DFT results

1. ordered Y3SnTe0.5Se1.5 (space group C2/m): r²SCAN+rVV10 principal EFG component V_zz at the Sn site 0.25 ×10²¹ V/m², η of the EFG at Sn 0.20, principal EFG component V_zz at the Te site 4.47 ×10²¹ V/m², η of the EFG at Te 0.79
2. Al2CuRh4Ni (space group P4/mmm): r²SCAN principal EFG component V_zz at the Cu site 0.50 ×10²¹ V/m², η of the EFG at Cu 0.00, absolute value of the nuclear quadrupole coupling constant of copper 2.66 MHz, highest pure quadrupole resonance frequency of copper 1.33 MHz